DFT results

Crystal & Space group & System & Method & Result \\
\hline
ScPt2Cd & I-4m2 & - & PBEsol & DOS near E$_F$ (about ±0.2 eV) 0.344 states/eV per atom; mean Fermi velocity ⟨v$_F$⟩ 5.622 10⁵ m/s; VRH shear modulus G 57.26 GPa; aggregate Young's modulus Y (VRH) 153.9 GPa; C11 221.8 GPa; C12 159.1 GPa \\
Ca2RuN2 & I4/mmm & - & r2SCAN & DOS near E$_F$ (about ±0.2 eV) 0.438 states/eV per atom; directionally averaged bare plasma frequency 2.743 eV; unscreened plasma energy in the basal plane 2.807 eV; unscreened plasma frequency along c 2.609 eV; directionally averaged resistivity–mean free path product 22.41 10⁻¹⁶ Ω m²; in-plane ρ$_0$ × λ (⊥ c) 22.16 10⁻¹⁶ Ω m² \\
La$_7$In & Fm$\bar{3}$m, cubic & - & LAK & DOS near E$_F$ (about ±0.2 eV) 1.353 states/eV per atom \\
InAlB$_2$Sb$_4$ & Pmm2, orthorhombic & - & PBEsol+D3 & DOS near E$_F$ (about ±0.2 eV) 0.070 states/eV per atom \\
Nb$_2$VAu & Ama2, orthorhombic & - & HSE06 & DOS near E$_F$ (about ±0.2 eV) 0.633 states/eV per atom; electron spin polarization in an energy window around E$_F$ 20.75 %; largest local magnetic moment (spin contribution) 1.721 μ_B \\
NbAsS & Immm & - & TM & DOS near E$_F$ (about ±0.2 eV) 0.779 states/eV per atom \\
Ba$_2$ZrNbO$_6$ & Fm$\bar{3}$m, cubic & - & LDA (VWN) & DOS near E$_F$ (about ±0.2 eV) 0.212 states/eV per atom \\
MoCu$_2$Au$_2$ & P$\bar{3}$m1, trigonal & on the lattice of MoPd2Au2 & PBEsol & DOS near E$_F$ (about ±0.2 eV) 0.556 states/eV per atom \\
PdAg$_2$Sn$_4$ & R$\bar{3}$m, rhombohedral & on the lattice of PdCu2Sn4 & r²SCAN+rVV10 & DOS near E$_F$ (about ±0.2 eV) 0.342 states/eV per atom \\
Zr$_2$N$_2$Te & P6$_3$/mmc, hexagonal & -1% biaxial strain in the (0001) plane & r²SCAN+rVV10 & DOS near E$_F$ (about ±0.2 eV) 0.097 states/eV per atom; strain energy per atom 3.213 meV/atom; mean in-plane stress σ$_∥$ (positive = tensile) -3.136 GPa \\
TiCuB & P-3m1 & - & mBEEF & DOS near E$_F$ (about ±0.2 eV) 0.429 states/eV per atom \\
AgNi$_2$Ga & P4/mmm, tetragonal & - & WC & DOS near E$_F$ (about ±0.2 eV) 0.321 states/eV per atom \\